Simulation summary

At the r2SCAN+rVV10 level, the thallium tantalum oxide Tl3TaO4 (space group P63) shows a stress-optical constant C_max of 33.4 per TPa and a largest Brillouin scattering figure of merit n⁷p²/ρv of 2120.7 10⁻⁹ m² s/kg.
At the r2SCAN+rVV10 level, CaZrF6 (space group R-3) shows a stress-optical constant C_max of 19.9 per TPa, a max. AOFM for longitudinal acoustic waves of 22.67 10⁻¹⁵ s³/kg and a largest Brillouin scattering figure of merit n⁷p²/ρv of 164.4 10⁻⁹ m² s/kg.